Y2PtGa3 [Fmmm] / r2SCAN / electric field gradient (EFG) Vzz at platinum nuclei: 38.8 ×10²¹ V/m² / platinum electric field gradient (EFG) asymmetry parameter: 0.05
PdPt4Au4 [I4/mmm], Mössbauer hyperfine parameters of 197Au / r2SCAN / gold quadrupole splitting Δ: 0.12 mm/s / electric field gradient (EFG) Vzz at gold nuclei: 1.02 ×10²¹ V/m² / gold electric field gradient (EFG) asymmetry parameter: 0.73
Zr2FeIr [P4/mmm] / r²SCAN+SOC / Zr orbital moment for magnetization along the c axis: -0.011 Bohr magnetons / Fe orbital moment for magnetization along the c axis: 0.036 Bohr magnetons / Ir orbital moment for magnetization along the c axis: 0.031 Bohr magnetons / orbital moment of Zr for a-axis magnetisation: -0.019 Bohr magnetons / orbital moment of Fe for a-axis magnetisation: 0.027 Bohr magnetons / orbital moment of Ir for a-axis magnetisation: 0.037 Bohr magnetons
BaTm2ZnO5 [Pnma] / r2SCAN / polaron mass for electrons: 1.4 m_e
La2Ni3RuAs4 [P-4m2] / r²SCAN+SOC / magnetic anisotropy constant K: -0.11 MJ/m³ / magnetic anisotropy energy (MAE): -0.058 meV per magnetic atom
SrBiS2F [P4/nmm], point defect S_F / r²SCAN+rVV10 with HSE06 band edges (remark: By its imaginary polar vibration the perfect crystal would distort at 0 K, and these numbers are for the undistorted form) / double donor level (+2/+1) below Ec: 0.17 eV / transition level (+1/-1) below Ec: 0.11 eV
LaAu2ZnGe [I-4m2], 197Au Mössbauer spectrum / r2SCAN / gold quadrupole splitting Δ: 1.24 mm/s / electric field gradient (EFG) Vzz at gold nuclei: 11.6 ×10²¹ V/m² / gold electric field gradient (EFG) asymmetry parameter: 0.17
Fr2NaAmI6 [Fm-3m] / r²SCAN+rVV10 shifted to the HSE06 gap / optical absorption edge at 10 μm⁻¹ (direct transitions only): 5.10 eV